Calculated properties

Compound; Symmetry; Theory; Result
Cs2CeI4Br2; C2/m; r²SCAN+rVV10; E(VB) − E(VB−1) 0.19 eV
MgNi10P3; Fm-3m; DFT-r2SCAN; "interband ε2 at 3 eV 12; interband ε2 at 5 eV 6.0"
Nb2Ir2GaSb; I-42d; DFT-r2SCAN; "stiffness matrix element C11 280 GPa; stiffness matrix element C12 148 GPa; stiffness matrix element C13 147 GPa; stiffness matrix element C33 276 GPa; stiffness matrix element C44 88.1 GPa; stiffness matrix element C66 89.7 GPa"
VCr3Ir4; I4/mmm; DFT-r2SCAN; "N(EF) including spin-orbit coupling 0.80 per eV per atom; cohesive energy including spin-orbit coupling 5.41 eV/atom"
Cs3FeS3; Cmce; r²SCAN+rVV10; "mean Bader effective charge QB of Cs 0.79 e; mean Bader effective charge QB of Fe 1.17 e; mean Bader effective charge QB of S -1.18 e"
RuPd2In3; P4/mmm; DFT-r2SCAN; "unscreened plasma energy of the conduction electrons 5.39 eV; minimum Drude plasma frequency over polarization directions 5.13 eV; energy of the lowest plasmon mode 12.27 eV; plasmonic figure of merit −ε′/ε″ at 633 nm 0.48; solar absorptivity of the opaque material 41 %; visible light transmittance of a 10 nm film 40 %"
Pt5CdSb; P4/mmm; DFT-r2SCAN; mean imaginary part of the interband dielectric function from 800 to 2500 nm 47
MgIn6Sn; P4/mmm; DFT-r2SCAN; "interband ε2 at 0.5 eV 159; interband ε2 at 0.75 eV 119; interband ε2 at 1 eV 80; interband ε2 at 1.25 eV 52; interband ε2 at 1.5 eV 34; interband ε2 at 2 eV 16"
LuZrF7; P21; DFT-r2SCAN; E_form -4.18 eV/atom
La2RhPd3Sn4; P-4m2; DFT-r2SCAN; N(EF) including spin-orbit coupling 0.59 per eV per atom
C2H4N12; P21/c; r²SCAN+rVV10; "C-site Vzz -0.95 ×10²¹ V/m²; (Vxx − Vyy)/Vzz at the C site 0.34"
CaSc2Co9; R-3m; DFT-r2SCAN; mean atomic volume 13.7 Å³ per atom
KPbHF6; P1; DFT-r2SCAN; "K-site Vzz -1.01 ×10²¹ V/m²; (Vxx − Vyy)/Vzz at the K site 0.92; K quadrupolar coupling constant CQ (absolute value) 1.47 MHz; frequency of the uppermost K NQR line 0.833 MHz; Pb-site Vzz -22.0 ×10²¹ V/m²; (Vxx − Vyy)/Vzz at the Pb site 0.78"
Ti2PTe; R3m; DFT-r2SCAN; resistivity × MFP, worst axis 14.2 ×10⁻¹⁶ Ω m²
LaRuAl4; Pmma; DFT-r2SCAN; "stiffness matrix element C44 68.4 GPa; stiffness matrix element C55 52.2 GPa; stiffness matrix element C66 82.8 GPa"
Y2CuGa; Fm-3m; DFT-r2SCAN; "plasma energy 3.14 eV; RMS Fermi velocity 3.73 ×10⁵ m/s; ρ0λ product 19.8 ×10⁻¹⁶ Ω m²"